{"formula": "Te3Th2(101)", "sg": "Pnma", "xc": "r2SCAN+rVV10", "E_vac − EF [eV]": 4.08}
{"formula": "Fe2NiPd(101)", "sg": "P4/mmm", "xc": "r²SCAN", "E_vac − EF [eV]": 4.40}
{"formula": "SbSn2(101)", "sg": "I41/amd", "xc": "r2SCAN+rVV10", "E_vac − EF [eV]": 4.53}
{"formula": "FeSn2(101)", "sg": "I4/mcm", "xc": "r²SCAN", "E_vac − EF [eV]": 4.29}
{"formula": "Al5Ti(11-22)", "sg": "P6322", "xc": "r²SCAN", "E_vac − EF [eV]": 4.08}
{"formula": "cubic BaO3Ru(210)", "xc": "r²SCAN", "E_vac − EF [eV]": 3.12}
{"formula": "N3Ti3Zr(001)", "sg": "C2/m", "xc": "r²SCAN", "E_vac − EF [eV]": 3.52}
{"formula": "Si5TaW2(102)", "sg": "P4/mmm", "xc": "r²SCAN", "E_vac − EF [eV]": 4.84}